DFT results

Calculations on LiAlTe<sub>2</sub> (lithium aluminum telluride) (space group P-3m1) with B1WC yield a calculated smallest direct gap of 2.068 eV. Calculations on At1 S1 Sb1 (space group P2<sub>1</sub>/m) with LDA+SOC yield a hole mass (harmonic mean over directions) of 0.115 m_e. Calculations on Bi2 O7 Sr2 (space group Imma) with r²SCAN+D4 yield a volume of 15.0 Å³/atom. With r2SCAN, we obtain for Rb2Na2HfTe4 (space group C222) a calculated smallest direct gap of 2.324 eV. Calculations on TeO<sub>2</sub> (tellurium dioxide) (space group C2) ((100)-plane biaxial strain: +1.5%) with PET-OMAD-S+D3(BJ) (machine-learned potential) (remark: doubtful: it relaxed to a cell whose proportions differ from the given one's by over 8%) yield an energy relative to the unstrained cell of 1.571 meV/atom and a mean in-plane stress, positive in tension of 1.177 GPa. With PET-OMat-S (machine-learned potential), we obtain for InGa2NAs2 (space group Cm) (remark: without LO-TO splitting) a highest zone-center phonon frequency of 524 cm-1. Calculations on Ge5STe4 (space group R-3m) with LDA yield a calculated smallest direct gap of 0.211 eV. Calculations on In3 S2 Se2 (space group C2/m) ((001)-plane biaxial strain: -3%) with r2SCAN yield a lattice constant a of 12.53 Å, a lattice constant b of 3.769 Å, a lattice constant c of 6.924 Å, a density of 5.816 g/cm³, a mean distance to the nearest neighbour of 2.676 Å and a shortest distance from In to its first shell of neighbours of 2.675 Å. With r2SCAN, we obtain for Mg<sub>2</sub>GeO<sub>4</sub> (magnesium orthogermanate) (space group P-3m1) a hole mass (harmonic mean over directions) of 8.743 m_e. With PBEsol, we obtain for Ti2AlC (space group R-3m) (-0.5% biaxial strain in the (11-20) plane) a density of states within about 0.2 eV of the Fermi level of 0.367 states/eV per atom, a mean Fermi velocity of 3.969 10⁵ m/s, an energy relative to the unstrained cell of 0.723 meV/atom and a mean in-plane stress, positive in tension of -1.676 GPa. Calculations on Ag1 Cu2 In1 Sn8 (space group I4/mmm) with PBEsol yield a volume of 24.5 Å³/atom. With PET-OMat-S (machine-learned potential), we obtain for CaLaAgSeTe2 (space group Cmcm) a shear modulus (Hill average) of 17.13 GPa, a Young's modulus (Hill average) of 45.13 GPa, a Poisson's ratio (Hill average) of 0.317, a longitudinal speed of sound in a polycrystal of 3.323 km/s, a transverse speed of sound in a polycrystal of 1.720 km/s and an elastic Debye temperature of 185.1 K. Calculations on Ag2 Ba1 Si2 (space group I4/mmm) ((110)-plane biaxial strain: +2%) with LDA yield a lowest optical phonon at the zone centre (negative if imaginary) of 66.81 cm⁻¹. With PBE0+SOC, we obtain for Cs1 I1 O6 Pb1 (space group P312) (constrained to the CsGeO<sub>6</sub>I lattice) a calculated band gap of 5.14 eV. With HSE06, we obtain for BaSr2CaSe4 (space group P2/m) (-1% uniaxial strain along [100]) a lattice constant a of 7.629 Å, a lattice constant b of 4.460 Å, a lattice constant c of 7.734 Å, a density of 4.471 g/cm³, a mean distance to the nearest neighbour of 3.107 Å and a shortest distance from Sr to its first shell of neighbours of 3.078 Å. With HISS, we obtain for TiSi2S6 (space group P-31m) a bulk modulus of 123 GPa. With r2SCAN, we obtain for Ag1 F6 Hf1 Rb1 (space group P312) (remark: without LO-TO splitting) a highest zone-center phonon frequency of 577 cm-1. With HSE06, we obtain for Pd2InF8 (space group C2/m) a density of states within about 0.4 eV of the Fermi level of 0.111 states/eV per atom, a shear modulus (Hill average) of 20.49 GPa, a Young's modulus (Hill average) of 52.59 GPa, a Poisson's ratio (Hill average) of 0.283, a longitudinal speed of sound in a polycrystal of 3.655 km/s and a transverse speed of sound in a polycrystal of 2.010 km/s. With PBEsol, we obtain for Au2 Sc3 Zn1 (space group P4/mmm) a density of states within about 0.2 eV of the Fermi level of 0.780 states/eV per atom, a shear modulus (Hill average) of 41.25 GPa, a Young's modulus (Hill average) of 109.2 GPa, an elastic constant C11 of 137.3 GPa, an elastic constant C12 of 87.17 GPa and an elastic constant C13 of 89.39 GPa. Calculations on K1 Se2 Y1 (space group R3m) with PET-OMAD-S (machine-learned potential) yield a mean lattice thermal conductivity at 300 K of 3.177 W/(m K), a lattice thermal conductivity across the c axis at 300 K of 4.084 W/(m K), a lattice thermal conductivity along the c axis at 300 K of 1.363 W/(m K) and a mean lattice thermal conductivity at 300 K with a single isotope of each element of 3.222 W/(m K). With r2SCAN, we obtain for Pd5 Sn1 (space group R32) a lattice constant a of 4.839 Å, a lattice constant c of 13.88 Å, a density of 11.52 g/cm³ and a mean distance to the nearest neighbour of 2.791 Å. Calculations on Y2S (space group P4/nmm) (on the lattice of Sc2S) with HSE06 yield a calculated band gap of 0.00 eV. Calculations on Al1 F6 Sr1 (space group Fm-3m) ((001)-plane biaxial strain: +3.6%) with PBEsol yield a density of states within about 0.2 eV of the Fermi level of 1.732 states/eV per atom, an energy relative to the unstrained cell of 17.09 meV/atom and a mean in-plane stress, positive in tension of 3.580 GPa. With PBEsol, we obtain for Hg4ZnS3Se2 (space group R3m) (remark: without LO-TO splitting) a highest zone-center phonon frequency of 308 cm-1.